According to optB88-vdW//rev-vdW-DF2, the decomposition of SiHCH₂CHCH₂* into SiCH₂CHCH₂* and H* over Ni/Si-terminated NiSi(010) (lattice constants ordered b < a < c) (remark: the same calculation in rev-vdW-DF2 missed its lab check) has an energy barrier for the surface reaction from the adsorbed initial state of 0.66 eV.
According to r2SCAN+rVV10//rev-vdW-DF2, RhO(hfac)(ads) → Rh(hfac)(ads) + O(ads) on Rh(100) (hfac: hexafluoroacetylacetonate) (remark: the same calculation in rev-vdW-DF2 missed its lab check) has an energy barrier for the surface reaction from the adsorbed initial state of 0.56 eV.